DFT results

Formula  System  Functional  Remark  Result
gaseous IrCl(NH2)  name: amidochloroiridium  ωB97M-V without VV10//ωB97X-D3(BJ)  not checked against measurements; a ground state's spin is unsure  mean static electronic polarizability volume α′ 9.97 Å³
amorphous SiO2 with 4.1 OH per nm²  MoCl5 adsorbed on a full inhibitor layer of (3-aminopropyl)triethoxysilane (bound by APTES + H* → SiC7H18NO2* + C2H6O; 1.4 per nm²), 1.45 nm² cell  r²SCAN+rVV10  one patch of a glass that a learned potential made; the slab has a lower form  minimum interatomic distance between Cl of the adsorbed molecule and O of the substrate surface 3.08 Å; vertical position of the precursor's Mo atom relative to the topmost non-hydrogen atom of the unperturbed layer, positive above 0.2 Å; Q_Bader(adsorbate) -0.02 e
amorphous InGaZnO4 generated with a cooling rate of 270 K/ps  Zn atom (bonded to 4 O; 2.38 Å from the defect) at interstitial H (charge -1; as a hydroxyl; nearest metals Zn at 2.4 Å, Zn at 2.5 Å, Ga at 2.5 Å, Zn at 2.9 Å and Zn at 3.1 Å)  DFT (r2SCAN)  not checked against measurements; a learned potential made the glass; metals trap two of the electrons, and in HSE06 such forms are almost never as stable as charge +1; without the cell's charged background, about 0.2 eV higher per unit of positive charge; with the core hole its sign may differ  initial-state zinc 1s core-electron binding energy minus its mean value in the film without defects 0.34 eV; initial-state contribution to the Zn 1s binding energy shift, referenced to the same atom with no defect present 0.47 eV
the gas-phase dissociative ionization e⁻ + HfCl2(OiPr) → HfCl2 + OiPr⁺ (rearranged) + 2 e⁻  -  r²SCAN-D4//ωB97X-D3(BJ)  not checked against measurements  thermochemical threshold E_th(0 K) 11.10 eV